First-principles data

rhombohedral Ga5N2As3 (No. 160) | r2SCAN | theoretical density: 5.555 g cm⁻³ | average nearest-neighbour interatomic distance: 2.171 angstrom | cell parameter a: 3.698 angstrom | unit cell dimension c: 45.54 angstrom | avg. NN distance at the As site (4 neighbors): 2.373 angstrom
YNi2TaO6 (R3) | HSE06 | theoretical density: 7.011 g cm⁻³ | average nearest-neighbour interatomic distance: 2.010 angstrom | cell parameter a: 5.260 angstrom | unit cell dimension c: 14.33 angstrom | avg. NN distance at the Y site (6 neighbors): 2.267 angstrom
tetragonal Ba2Mo2PO5 (No. 123) | r2SCAN | theoretical density: 6.546 g cm⁻³ | average nearest-neighbour interatomic distance: 2.241 angstrom | cell parameter a: 4.093 angstrom | unit cell dimension c: 8.746 angstrom | avg. NN distance at the P site (2 neighbors): 2.307 angstrom
trigonal H8TiAs2F6 (No. 164) | HSE06+D3 | theoretical density: 2.702 g cm⁻³ | average nearest-neighbour interatomic distance: 1.643 angstrom | cell parameter a: 6.539 angstrom | unit cell dimension c: 5.308 angstrom | avg. NN distance at the As site (4 neighbors): 1.480 angstrom